compound, symmetry, case, theory, remark, result
"Hf0.5Zr0.5O2:Zn (Pca2₁, 9.38% cation-site substitution, 4.69% of O sites vacant for charge balance)", -, "stress-free, one quasi-random Zr15Hf14Zn3O61 cell", r2SCAN+rVV10, not checked against measurements, lattice constant a 5.206 Å; lattice constant b 5.041 Å; lattice constant c 5.073 Å
Al-doped rutile TiO2 with 1 Al replacing Ti and 1 interstitial Li per 16 formula units, -, "lowest arrangement found, stress-free, space group Cm, the ideal rutile cell's axes a ≤ b", r2SCAN+rVV10, not checked against measurements; the rutile cell can't hold a distortion that may lower it, lattice constant a 4.571 Å; lattice constant b 4.635 Å; lattice constant c 2.937 Å; volume per formula unit 31.12 Å³; largest deviation of a cell angle from 90° 0.4 degrees
periodic (110) heterostructure of alternating SrTiO3 and BaTiO3 perovskite layers, -, "1 and 1 cation planes in turn, stress-free, space group Pm, pseudocubic axes a ≤ b", DFT (LDA), not checked against measurements, lattice constant a 3.907 Å; lattice constant b 3.907 Å; lattice constant c 3.891 Å; volume per formula unit 59.39 Å³; mean bond angle at the anions that join octahedra 175.9 degrees; largest deviation of a cell angle from 90° 0.1 degrees
Pca2₁ Hf0.5Zr0.5O2 with Y on 6.25% and Ta on 6.25% of the cation sites, -, "stress-free, one quasi-random Hf14Zr14Y2Ta2O64 cell", DFT-r2SCAN, not checked against measurements, lattice constant a 5.273 Å; lattice constant b 5.061 Å; lattice constant c 5.089 Å
perovskite-phase SrTiO3, -, "(111) film clamped to the lattice of SrIrO3, space group Cc, pseudocubic axes a ≤ b ≤ c", DFT-PBEsol, not checked against measurements; its symmetry isn't settled, lattice constant a 3.906 Å; lattice constant b 3.910 Å; lattice constant c 3.910 Å; volume per formula unit 59.69 Å³; mean bond angle at the anions that join octahedra 170.7 degrees; largest deviation of a cell angle from 90° 0.6 degrees
rock-salt GaN doped with 33.3 at.% Sc (cation basis), -, "stress-free, one quasi-random Ga32Sc16N48 cell", r2SCAN+rVV10, -, lattice constant a 4.315 Å
wurtzite GaN doped with 16.7% Dy on the cation sites, -, "stress-free, one quasi-random Ga40Dy8N48 cell", DFT (LDA), not checked against measurements, lattice constant a 3.256 Å; lattice constant c 5.210 Å
Pca2₁ ZrO2 with Lu on 12.5% and Nb on 12.5% of the cation sites, -, "stress-free, one quasi-random Zr24Lu4Nb4O64 cell", r2SCAN+rVV10, not checked against measurements, lattice constant a 5.271 Å; lattice constant b 5.058 Å; lattice constant c 5.086 Å
polar o-Hf0.5Zr0.5O2 with 6.25% of the cations replaced by Ce, -, "(111) film at 0% biaxial strain, one quasi-random Hf15Zr15Ce2O64 cell", DFT-PBEsol, not checked against measurements, lattice constant a 5.255 Å; lattice constant b 5.067 Å; lattice constant c 5.088 Å
rocksalt MgO with 1 Mg replaced by Be in a supercell of 16 formula units, -, "stress-free, space group R3m, pseudocubic axes a ≤ b ≤ c", DFT (LDA), not checked against measurements, lattice constant a 4.146 Å; lattice constant b 4.146 Å; lattice constant c 4.146 Å; volume per formula unit 17.82 Å³; largest deviation of a cell angle from 90° 0.2 degrees
rutile TiO2–ZrO2 with (110) superlattice ordering, -, "1 and 1 cation planes in turn, stress-free, space group Pc, the ideal rutile cell's axes a ≤ b", DFT (LDA), not checked against measurements, lattice constant a 4.711 Å; lattice constant b 4.711 Å; lattice constant c 3.102 Å; volume per formula unit 34.41 Å³; largest deviation of a cell angle from 90° 1.3 degrees
Ge-doped zinc-blende GaN (18.8% of cation sites) with 6.25% compensating cation vacancies, -, "stress-free, one quasi-random Ga36Ge9N48 cell", DFT-r2SCAN, not checked against measurements, lattice constant a 4.485 Å
TaMo2B2, P4/mbm, -, DFT-r2SCAN, -, lattice constant a 6.091 Å; lattice constant c 3.172 Å
TiO2 in its rutile form, -, "(101) film strained 25% of the way to the lattice of RhO2, space group P21/c, the ideal rutile cell's axes", DFT (LDA), not checked against measurements, lattice constant a 4.556 Å; lattice constant b 4.521 Å; lattice constant c 2.922 Å; volume per formula unit 30.10 Å³; largest deviation of a cell angle from 90° 0.3 degrees
Mg-W co-doped wurtzite AlN with 6.25% Mg and 2.08% W on the cation sites, -, "stress-free, one quasi-random Al44Mg3WN48 cell", DFT-HSE06, not checked against measurements, lattice constant a 3.131 Å; lattice constant c 4.983 Å
wurtzite Al0.75Sc0.25N doped with 2.08% In on the cation sites, -, "stress-free, one quasi-random Al35Sc12InN48 cell", DFT-PBEsol, not checked against measurements, lattice constant a 3.231 Å; lattice constant c 5.018 Å